Simulation summary

cubic Ti2VPt in Fm-3m, Ag(Pt) center, 1 in 8
functional: GGA-PBEsol
lattice constant a: 6.177 Å
mean distance from the doped site to its 8 nearest neighbours: 2.719 Å
change in volume per atom: 0.665 %

C15 HfV2 in Fd-3m, Mn(Hf) center, 1 in 8
functional: r2SCAN meta-GGA
density of states within about 0.4 eV of the Fermi level: 1.833 states/eV per atom

cadmium selenide, thin film exposing the (10-10) face, about 11 Å thick, with Te for the outermost Se
functional: HSE03
calculated band gap: 1.44 eV

monoclinic Ta6S6AsSe5 in Cm, far pair
functional: PBE+D3(BJ)
shortest distance between the two As atoms: 6.286 Å